Calculated properties

V on Cu's site at the top of the slip by 1/6[11-2] on (111) in Cu [Fm-3m] was studied in DFT (r2SCAN), where its Bader charge of V at the site nearest the fault plane equals 1.01 e, its nearest-neighbour distance of V at the site closest to the fault plane equals 2.509 Å, its net atomic charge of V from Bader analysis, far from the fault equals 1.01 e, its V nearest-neighbour distance far from the fault plane equals 2.557 Å and its V<sub>rel</sub> (far from the fault) equals 3.8 Å^3.